Calculated properties

When the etch step (*O)3SiF + HF(g) + H2O(g) → (*O)2SiF2 + *OH + H2O(g) (HF breaking the Si-O back bond, with H2O as the proton's relay) on α-cristobalite SiO2(101) at 4.9 NH2/nm² (1.63 nm² slab model) is calculated with HSE06-D3(BJ)//r²SCAN+rVV10 with a CCSD(T) cluster correction (remark: r2SCAN+rVV10 missed its lab check on barriers; a proton is already shared or passed in the adsorbed state; other bonds change too; the surface is metastable, as it has a lower form), the activation barrier (from the adsorbed state) is 1.42 eV.